Computed values

Crystal  Space group  Method  Remark  Formation energy [eV per atom]  observed
tetragonal intermetallic LuTi$_{2}$Ir$_{2}$  I4/mmm  PET-OMat-S (machine-learned potential)  -  -0.82  -
CsRbNiBr5  Imm2  WC  doubtful: it includes the strain energy of another functional's geometry  -1.28  -
hexagonal chromium(II) sulfide (CrS)  P6$_{3}$/mmc  LAK  not the ground state  -0.86  CrS (α): formation enthalpy -155.65 kJ/mol (298 K)
rhombohedral intermetallic Sc$_{4}$AuCu$_{2}$Ga  R-3m  vdW-DF  doubtful: it includes the strain energy of another functional's geometry  -0.52  -
monoclinic copper aluminum indium selenide (Cu$_{3}$Al$_{2}$InSe$_{6}$)  C2  GAM  doubtful: it includes the strain energy of another functional's geometry  -0.15  -
hexagonal thallium arsenide (TlAs$_{2}$)  P6/mmm  LDA  -  0.26  -
cubic intermetallic HfPdAuAl  F-43m  RPA@r2SCAN  -  -0.65  -
hexagonal nickel antimonide (Ni$_{3}$Sb)  P6$_{3}$/mmc  HSE06  -  -0.15  Ni3Sb (δ, Pmmn): formation enthalpy -75.3 kJ/mol, or -0.195 eV/atom